- ScRuNiSi2 (100) (I-4m2), slab thickness = 11.5 Å: DFT (PBEsol) electron work function 4.5 eV
- magnesium germanium nitride (MgGeN2) (I-42d), (110) facet, slab thickness = 5.0 Å: rev-vdW-DF2 E_vac − E_CBM 3.9 eV
- V4CrCo (P4/mmm): PET-OMat-S (machine-learned potential) shear modulus (VRH average) 54.21 GPa, aggregate Young's modulus Y (VRH) 148.7 GPa, C11 280.6 GPa, C12 163.6 GPa, C13 139.3 GPa, C33 284.6 GPa
- Cd7HgS4Se4 (P1), neutral cadmium vacancy (site 2 of 7), vs. pure elements, 32 atoms/cell: r2SCAN+rVV10 (remark: doubtful: it includes the strain energy of another functional's geometry) defect formation enthalpy ΔHf 4.2 eV